Computed values

Q: What does our DFT code (r2SCAN) give for GaAs, doped with 10^19 cm⁻³ Be, grown at 875 °C with anion share 0.8?
A: The log10 of the holes per cm³ is 19.00, the acceptor level is 0.0202 eV, the log10 of the solubility per cm³ is 20.47 and the supersaturation is -0.739 eV.

Q: What does our DFT code (r2SCAN) give for CuGaO2 doped to 10^20.45 cm⁻³ with magnesium and prepared at a growth temperature of 950 °C, a copper share of 1 and an anion share of 1?
A: The log10 of the holes per cm³ is 19.93, the log10 of the solubility per cm³ is 21.46 and the supersaturation is -0.477 eV.

Task: estimate the VASP (PBEsol with hybrid band edges) result for SiGe alloy (Ge content: 15%, B concentration: 10^18.4/cm³, growth: 900 °C in 10^−4 bar hydrogen, post-growth anneal: 900 °C).
Answer: log10 of the holes per cm³ 18.40, acceptor level 0.0244 eV and supersaturation -0.338 eV

Q: What does HSE (33% exact exchange) defect energies in mass action give for CuI, doped with 10^15 cm⁻³ Li, grown at 150 °C with anion share 0.85?
A: The log10 of the holes per cm³ is 20.17 and the supersaturation is -0.420 eV.

Q: What does our DFT code (r2SCAN) give for Si, doped with 10^18.5 cm⁻³ B, grown at 1200 °C?
A: The log10 of the holes per cm³ is 18.50, the acceptor level is 0.0274 eV and the supersaturation is -0.579 eV.

Q: What does our DFT code (r2SCAN) give for Ge_(1−x)Si_x (x = 35%) co-doped with 10^20.12 cm⁻³ Ga and 10^20 cm⁻³ Sn and grown at 750 °C?
A: The log10 of the holes per cm³ is 20.12 and the supersaturation is -0.140 eV.

Task: estimate the VASP (PBEsol with hybrid band edges) result for 33% AlSb-alloyed GaSb:Ge (N_Ge = 10^16.6 cm⁻³, T_growth = 700 °C, anion share = 0.5).
Answer: log10 of the holes per cm³ 16.84, log10 of the solubility per cm³ 20.26 and supersaturation -1.04 eV

Q: What does our DFT code (r2SCAN) give for AlSb containing 10^17.8 Be atoms/cm³, grown at 850 °C and anion richness 1 (0 = anion-poor, 1 = anion-rich)?
A: The log10 of the holes per cm³ is 17.72, the acceptor level is 0.0293 eV and the supersaturation is -1.04 eV.

Task: estimate the VASP (PBEsol with hybrid band edges) result for SnSe containing 10^20.1 Na atoms/cm³, grown at 500 °C and anion richness 1 (0 = anion-poor, 1 = anion-rich).
Answer: log10 of the holes per cm³ 20.10, acceptor level 0.00163 eV and supersaturation 0.0184 eV

Task: estimate the VASP (PBEsol with hybrid band edges) result for GaSe containing 10^17.45 Cd atoms/cm³, grown at 750 °C and anion richness 1 (0 = anion-poor, 1 = anion-rich).
Answer: log10 of the holes per cm³ 16.45, log10 of the compensating charge per cm³ 16.71, log10 of the solubility per cm³ 17.33 and supersaturation 0.0453 eV

Task: estimate the DFT code (r2SCAN) result for GaAs doped to 10^19 cm⁻³ with zinc, grown at 850 °C in 10^−1 bar of hydrogen with the anion chemical potential a fraction 1 of the way from the anion-poor to the anion-rich limit, and subsequently annealed at 450 °C.
Answer: log10 of the holes per cm³ 19.00, acceptor level 0.0222 eV, log10 of the solubility per cm³ 20.29 and supersaturation -0.620 eV

Q: What does our DFT code (r2SCAN) give for GaSb containing 10^18.5 Zn atoms/cm³, grown at 520 °C and anion richness 0.5 (0 = anion-poor, 1 = anion-rich)?
A: The log10 of the holes per cm³ is 18.56 and the supersaturation is -0.813 eV.